First-principles data

IrGaO4 [I41md] by r²SCAN -> ΔHf -1.35 eV/atom